Calculated properties

Task: estimate the DFT (PBEsol) result for Ta_Cd in CdCu2SiSe4 (Pmn21, No. 31) (1 of 4 replaced).
Answer: substitution energy 2.81 eV

Q: What does SOGGA11 give for Sr substituting for Ca in CaTaAs2 (R-3m) (1 in 7) (remark: doubtful: it includes the strain energy of another functional's geometry)?
A: The substitution energy is 0.29 eV.

Q: What does DFT (PBEsol) give for Ir_Fe in B2 iron monoaluminide (1 of 16 replaced)?
A: The substitution energy is -1.22 eV.

Q: What does r2SCAN meta-GGA give for Ga substituting for Fe (15-fold site) in Fe5Si3 (P63/mcm) (1 in 20)?
A: The substitution energy is 1.05 eV.

Q: What does DFT-LDA give for In_Cd in Zn2SnCdTe4 (I-4, No. 82) (1 of 4 replaced) (remark: doubtful: it includes the strain energy of another functional's geometry)?
A: The substitution energy is 0.52 eV.

Task: estimate the PET-OMat-S (machine-learned potential) result for S_Br (next to 6 K) in K2CsBr3 (P-3m1, No. 164) (1 of 12 replaced).
Answer: substitution energy 2.92 eV

Task: estimate the HSE06+D3(BJ) result for Na substituting for Sb (5-fold site) in Sb2AsS2 (C2/m) (1 in 12).
Answer: substitution energy -0.35 eV

Q: What does r2SCAN meta-GGA give for N substituting for O (site 4 of 5) in ScAlTiO5 (Cmc21) (1 in 30)?
A: The substitution energy is 5.44 eV.

Q: What does PET-MAD-S 1.6 (machine-learned potential) give for Cd_Nb in β-diniobium carbide (1 of 18 replaced)?
A: The substitution energy is 2.95 eV.

Q: What does PET-OMat-S (machine-learned potential) give for Pb_Ba in OsBaF6 (R-3m, No. 166) (1 of 4 replaced)?
A: The substitution energy is 5.12 eV.

Task: estimate the r2SCAN meta-GGA result for P_As (4-fold site) in NiCoLaAs2 (Cmme, No. 67) (1 of 12 replaced).
Answer: substitution energy -0.53 eV

Q: What does r2SCAN meta-GGA give for Si_Ga in Ga3IrY2 (P63/mmc, No. 194) (1 of 18 replaced)?
A: The substitution energy is 0.37 eV.

Task: estimate the r2SCAN meta-GGA result for S_Se (next to 2 Cd and 2 Mg) in Cd2MgSeTe2 (P1, No. 1) (1 of 6 replaced).
Answer: substitution energy -0.13 eV

Task: estimate the HSE06 hybrid DFT result for Ge_Zn in ZnBa2O3 (C2/c, No. 15) (1 of 4 replaced) (remark: doubtful: it includes the strain energy of another functional's geometry).
Answer: substitution energy 0.96 eV

Q: What does DFT (PBEsol) give for Se_O in infinite-layer barium cuprate (1 of 16 replaced)?
A: The substitution energy is 3.16 eV.

Q: What does rev-vdW-DF2 give for Ti_As in NaFr2AsBr6 (Fm-3m, No. 225) (1 of 4 replaced) (remark: doubtful: it includes the strain energy of another functional's geometry)?
A: The substitution energy is -3.07 eV.

Task: estimate the PET-OMat-S (machine-learned potential) result for C substituting for Zn in ZnTe (P6422) (1 in 12).
Answer: substitution energy 5.36 eV

Q: What does HSE06 hybrid DFT give for Sb_Si in ordered Ba0.5Ca0.5CuSi (P-3m1, No. 164) (1 of 8 replaced) (remark: doubtful: it includes the strain energy of another functional's geometry)?
A: The substitution energy is -1.43 eV.

Task: estimate the r2SCAN meta-GGA result for Si substituting for C in Hf2Ti2CN3 (P4/mmm) (1 in 4).
Answer: substitution energy 4.02 eV

Task: estimate the HSE06 hybrid DFT result for Hf_Ti in TaTi4N4 (I4/m, No. 87) (1 of 16 replaced).
Answer: substitution energy 0.49 eV

Q: What does DFT (PBEsol) give for Ag_Al in vanadium aluminum carbide MAX phase (1 of 8 replaced)?
A: The substitution energy is 1.18 eV.

Q: What does DFT (PBEsol) give for Ga_Co in Al2CoRh (Fm-3m, No. 225) (1 of 8 replaced)?
A: The substitution energy is 2.07 eV.

Q: What does r2SCAN meta-GGA give for Pb substituting for Mg in Ca2MgPt4Al3 (P-4m2) (1 in 4)?
A: The substitution energy is 1.34 eV.

Task: estimate the rVV10 result for Bi_In in InSiTe3 (P-31m, No. 162) (1 of 6 replaced).
Answer: substitution energy 0.23 eV